Computed values

Cm(SO4)F (space group No. 62) by r2SCAN => first-neighbor distance r(S–O) 1.45 Å, Cm–F nearest-neighbor distance 2.28 Å
KMgFe(PO4)2 (space group P21/c) by r2SCAN+U => first-neighbor distance r(P–O) 1.52 Å, first-neighbor distance r(Fe–O) 1.91 Å, first-neighbor distance r(Mg–O) 2.01 Å, first-neighbor distance r(K–O) 2.76 Å
Na2Tl3PuO6 (space group No. 12) by r2SCAN+U => first-neighbor distance r(Pu–O) 1.96 Å, first-neighbor distance r(Na–O) 2.38 Å, first-neighbor distance r(Tl–O) 2.58 Å
Fr2NaRhF6 (space group No. 225) by r2SCAN => first-neighbor distance r(Rh–F) 2.01 Å, first-neighbor distance r(Na–F) 2.43 Å, first-neighbor distance r(Fr–F) 3.14 Å
Ba3Mn2S7 (space group No. 139) by r2SCAN => first-neighbor distance r(Mn–S) 2.33 Å, first-neighbor distance r(Ba–S) 3.16 Å
La3NiSi3 (space group No. 12) by r2SCAN => first-neighbor distance r(Ni–Si) 2.37 Å, shortest Si–Si bond length 2.46 Å, first-neighbor distance r(La–Si) 3.02 Å
C14H6Cl2F4N6 (space group No. 14) by r2SCAN+rVV10 => first-neighbor distance r(H–N) 1.03 Å, first-neighbor distance r(C–H) 1.08 Å, first-neighbor distance r(C–N) 1.29 Å, first-neighbor distance r(C–F) 1.33 Å, shortest C–C bond length 1.38 Å, first-neighbor distance r(C–Cl) 1.71 Å
Hf4Zr3 (space group No. 176) by r2SCAN => shortest Hf–Hf bond length 3.14 Å, first-neighbor distance r(Hf–Zr) 3.16 Å
PuICl6 (space group No. 12) by r2SCAN+rVV10 => first-neighbor distance r(Pu–Cl) 2.45 Å, first-neighbor distance r(I–Cl) 2.61 Å
K2SiS4 (space group No. 12) by r2SCAN+rVV10 => first-neighbor distance r(Si–S) 2.05 Å, shortest S–S bond length 2.10 Å, first-neighbor distance r(K–S) 3.14 Å
TaCu5Au4 (space group P4/mmm) by r2SCAN => first-neighbor distance r(Cu–Au) 2.65 Å, first-neighbor distance r(Ta–Cu) 2.68 Å
SrZrTaIr2 (space group I-4m2) by r2SCAN => first-neighbor distance r(Ta–Ir) 2.64 Å, first-neighbor distance r(Zr–Ir) 2.64 Å, first-neighbor distance r(Sr–Ir) 3.47 Å
CeIn2WO8 (space group No. 65) by r2SCAN => first-neighbor distance r(W–O) 1.91 Å, first-neighbor distance r(Ce–O) 2.11 Å, first-neighbor distance r(In–O) 2.16 Å
Sc3ZrC2Sb2 (space group No. 156) by r2SCAN => first-neighbor distance r(Sc–C) 2.31 Å, first-neighbor distance r(Zr–C) 2.32 Å, first-neighbor distance r(Zr–Sb) 3.03 Å, first-neighbor distance r(Sc–Sb) 3.05 Å
C16H15AgClN3 (space group No. 2) by r2SCAN+rVV10 => first-neighbor distance r(C–H) 1.08 Å, shortest N–N bond length 1.31 Å, first-neighbor distance r(C–N) 1.34 Å, shortest C–C bond length 1.38 Å, first-neighbor distance r(Ag–C) 2.07 Å, first-neighbor distance r(Ag–Cl) 2.36 Å
La6PdCl11 (space group No. 12) by r2SCAN+rVV10 => first-neighbor distance r(La–Pd) 2.67 Å, first-neighbor distance r(La–Cl) 2.86 Å